Calculated properties

| formula | system | functional | remark | isotropic hyperfine coupling constant of ¹⁷⁷Hf [MHz] | axial hyperfine constant b of hafnium-177 with A∥ = a + 2b [MHz] |
|---|---|---|---|---|---|
| m-HfO2 | Cr at the Hf position, charge -1, spin 3/2, about C1 symmetry, nucleus: Hf with 7 O at 2.04 to 2.27 Å, 3.29 Å from the atom with the most spin | DD-PBE0 on HSE06 geometries | hardly checked against measurements for such a metal; the isotropic part lacks core polarization | 4.00 | 0.22 |